Simulation summary

t-HfO₂ (112) slab in vacuum (P42/nmc, 8 cation layers), indexed on a 3.6 × 3.6 × 5.2 Å cell, at +1.5% biaxial strain, bare by r2SCAN+rVV10 (remark: not checked against measurements; it may have no barrier to the lower form; only metastable) => mean bond length of O bound to 2 cations (at the face with the higher vacuum level) 1.97 Å, mean Bader charge of O bound to 2 cations (at the face with the higher vacuum level) -1.24 e, mean bond length of O bound to 3 cations (at the face with the higher vacuum level) 2.14 Å, mean Bader charge of O bound to 3 cations (at the face with the higher vacuum level) -1.33 e
slab model of the orthorhombic Pbcn ZrO₂ (100) surface (free-standing, 5 cation layers), indexed on a 5.0 × 5.6 × 5.2 Å cell, bare by r2SCAN+rVV10 (remark: not checked against measurements; the Pbcn crystal isn't quite a minimum; it may have no barrier to the lower form; only metastable) => mean bond length of O bound to 2 cations (at the surface) 1.98 Å, mean Bader charge of O bound to 2 cations (at the surface) -1.20 e, mean bond length of O bound to 3 cations (at the surface) 2.21 Å, mean Bader charge of O bound to 3 cations (at the surface) -1.39 e
free-standing (001) slab of polar orthorhombic (Pca21) Hf₀.₅Zr₀.₅O₂ with 6 cation layers, polar axis c, Hf and Zr in alternate planes, with 1 × (O²⁻ added on the positive face and O²⁻ taken off on the negative face) per 26 Å² cell, faces named by its polarization as cut by r2SCAN+rVV10 (remark: not checked against measurements; the film left that phase as it relaxed, and what it became depends on the search) => mean bond length of O bound to 2 cations (at the polarization's negative face) 2.03 Å, mean Bader charge of O bound to 2 cations (at the polarization's negative face) -1.28 e, mean bond length of O bound to 3 cations (at the polarization's negative face) 2.05 Å, mean Bader charge of O bound to 3 cations (at the polarization's negative face) -1.27 e, mean bond length of O bound to 4 cations (at the polarization's negative face) 2.24 Å, mean Bader charge of O bound to 4 cations (at the polarization's negative face) -1.37 e